DFT results

## C2H4N2Se2 (space group P21/c, monoclinic), at 0.5 GPa
HSE06+D3 results
d_max from H to its first coordination shell: 1.085 Å
volumetric strain: -4.896 %

## C5H7N11O6 (space group P-1, triclinic), at 4 GPa
rVV10 results
d_max from H to its first coordination shell: 1.079 Å
volumetric strain: -12.57 %

## C4H10Br2CuN10 (space group P-1), at 4 GPa
r²SCAN+D3(BJ) results
d_max from H to its first coordination shell: 1.087 Å
volumetric strain: -13.19 %

## C16H11BrO (space group P21/c, monoclinic)
HSE06+D3 results
d_max from H to its first coordination shell: 1.095 Å